{"compound": "Zr6FeTe2", "space_group": "P-62m", "method": "DFT-PBEsol", "electronic density of states near the Fermi level (within about 0.2 eV) [states/eV per atom]": 0.834}
{"compound": "SnAl2BaO6", "space_group": "P4/mmm", "system": "1.5 GPa", "method": "DFT-PBE", "remark": "doubtful", "electronic density of states near the Fermi level (within about 0.2 eV) [states/eV per atom]": 0.150}
{"compound": "WZr4Si5", "space_group": "R-3m", "system": "6 GPa", "method": "DFT-PBEsol", "electronic density of states near the Fermi level (within about 0.2 eV) [states/eV per atom]": 0.391}
{"compound": "PdCo6", "space_group": "C2/m", "method": "WC", "electronic density of states near the Fermi level (within about 0.2 eV) [states/eV per atom]": 1.035, "spin polarization P close to the Fermi level [%]": -72.96, "largest single-site spin moment (m_max) [μ_B]": 1.706}